Computed values

Formula & Space group & Theory & θ$_D$ from the mean sound velocity [K] \\
\hline
BeCdSi2As4 & I-4 & DFT (r2SCAN) & 375.8 \\
ZnHgS2 & I-42d & DFT (PBEsol) & 234.6 \\
CuLaPdZn & R3m & DFT (PBEsol) & 244.8 \\
AsB$_4$PSb$_2$ & Pmm2 & PET-OMat-S (machine-learned potential) & 560.9 \\
As$_2$Ba$_2$OSr$_2$ & I4/mmm & DFT (PBEsol) & 261.4 \\
Cs2HgPbSe4 & I-4 & SOGGA11 & 103.6 \\
MgCdO2 & I-42d & PET-MAD-S 1.6 (machine-learned potential) & 342.8 \\
Ag$_2$AuSn & I$\bar{4}$m2 & DFT (PBEsol) & 169.1 \\
Cd2PbZnSe4 & I-42m & DFT (PBEsol) & 124.5 \\
AgAlSTe & Cc & DFT (PBEsol) & 226.6 \\
Ca$_2$MgRh$_2$ & Immm & DFT (PBEsol) & 297.9 \\
As$_2$BaCaLi$_2$ & P$\bar{3}$m1 & DFT (PBEsol) & 327.8 \\